Calculations on CsIF6 (space group R-3) with HSE06 yield a calculated band gap of 5.43 eV.
Measurements on Ni (Fm-3m) find a band gap of 0 eV (a metal, no gap). Calculations on face-centered cubic Ni with PBEsol+SOC yield a calculated band gap of 0.00 eV.
With r²SCAN+D3(BJ), we obtain for orthorhombic PdHf$_2$P (space group Cmcm, #63) a calculated band gap of 0.00 eV.
With HSE06+D3(BJ), we obtain for triclinic C$_6$H$_2$B$_2$Cl$_2$Se$_4$ (space group P$\bar{1}$, #2) ((001)-plane biaxial strain: -1%) a calculated band gap of 3.85 eV.
In the lab, LuLaO3 (perovskite, Pnma) shows an optical gap of 5.6 eV. With TASK, we obtain for monoclinic LuLaO$_3$ (space group P2/c, #13) a calculated band gap of 5.17 eV.
With rVV10, we obtain for triclinic C$_2$H$_{18}$ZnN$_2$O$_{12}$S$_2$ (space group P$\bar{1}$, #2) (at 1 GPa) a calculated band gap of 4.91 eV.
Calculations on rhombohedral BiCo$_2$MgO$_6$ (space group R3, #146) (at 8 GPa) with PBEsol+DMFT yield a calculated band gap of 0.00 eV.
With TM, we obtain for orthorhombic Al$_3$N$_2$As (space group Cmc2$_1$, #36) ((001)-plane biaxial strain: +1.5%) a calculated band gap of 1.75 eV.
With B3PW91, we obtain for orthorhombic TiCdN$_2$ (space group Pna2$_1$, #33) a calculated band gap of 3.45 eV.
With BLYP, we obtain for trigonal LaHg$_2$NaP$_2$ (space group P$\bar{3}$m1, #164) a calculated band gap of 0.00 eV.
With PBEsol, we obtain for tetragonal AlCu$_4$La$_5$ (space group P4/mmm, #123) a calculated band gap of 0.00 eV.
Calculations on K2CdTiO4 (space group I-4) with AM05+U yield a calculated band gap of 3.08 eV.